DFT results

the reaction N2H4* → 2 NH2* on Ir(211) precovered with 1.6 hfac per nm², 1.82 nm² cell, hfac: hexafluoroacetylacetonate
functional: RPBE//rev-vdW-DF2
remark: not checked against measurements
energy change of the surface reaction, each species adsorbed on its own: -1.85 eV

elementary step HCOOH* → CHOH* + O* on F-covered Rh(111) with 9.9 preadsorbed F atoms per nm², supercell area of 1.01 nm²
functional: r²SCAN+rVV10//rev-vdW-DF2
remark: not checked against measurements; the slab's lower magnetic state isn't used
energy change of the surface reaction, each species adsorbed on its own: 0.77 eV